crystal & symmetry & functional & result \\
\hline
Ga2PdZr2 & P4/mbm & DFT (r2SCAN) & states at the Fermi level 0.42 per eV per atom \\
Ag2CeBa2S5 & C2/m & r2SCAN+rVV10 & band centre from the valence band top (filled shells, Ce 4f) -1.19 eV; electrons per atom (filled shells, S 3p) 5.0; band centre from the valence band top (filled shells, S 3p) -2.32 eV \\
Rh4CoCa2B4 & Fmmm & DFT (r2SCAN) & colour CIELAB (L*) 77; colour CIELAB (a*) 0.00; colour CIELAB (b*) 4; colour CIELAB (C*) 4 \\
Ca4Se3Cl2 & C2/m & r2SCAN+rVV10 & nearest neighbours (Ca–Cl) 2.79 Å; nearest neighbours (Ca–Se) 2.86 Å \\
SrAgTlF6 & P4_2nm & DFT (r2SCAN) & electron effective mass 0.65 m_e \\
Er2(C2O4)(HPO3)2·4H2O & P-1 & DFT (r2SCAN) & formation energy -1.81 eV/atom \\
Rb2MnHCl6 & I4/mmm & hybrid DFT (HSE06) & sizes of the largest moments within atomic spheres (Mn) 3.73 μB \\
V4OF11 & P1 & r2SCAN+U & gap slope with pressure -28.9 meV/GPa; calculated gap slope with log volume 0.70 eV; log moment slope with log volume 0.04; hydrostatic bulk modulus 24.1 GPa \\
RhGaMgO4 & P4_122 & r2SCAN+SOC & valence spin splitting 0.00 meV; conduction spin splitting 0.00 meV \\
C26H24CoN2O12 & P-1 & hybrid DFT (HSE06) & calculated band gap 3.47 eV \\
AlInSr2Se5 & Cmc2_1 & r2SCAN+rVV10 & electrons per atom (filled shells, In 5s) 1.0; band centre from the valence band top (filled shells, In 5s) -5.49 eV; electrons per atom (filled shells, In 5p) 1.6; electrons per atom (filled shells, Al 3p) 1.7; electrons per atom (filled shells, Se 4p) 4.9; band centre from the valence band top (filled shells, Se 4p) -1.71 eV \\
MnC10O2N8H8 & P-1 & hybrid DFT (HSE06) & calculated band gap 2.58 eV \\